DFT results

Crystal; Space group; Theory; Formation energy from the elements [eV per atom]
YRe2B6; Immm; PBE; -0.40